DFT results

| Compound | Space group | System | Theory | Computed band gap in the photodiode [eV] |
|---|---|---|---|---|
| ordered CdTe0.25S0.75 | #121 | wavelength: 608, thickness: 2500, diameter: 30, bias: 5, gap: HSE06, bands: semilocal | HSE06, with r2SCAN's spin-orbit correction | 1.72 |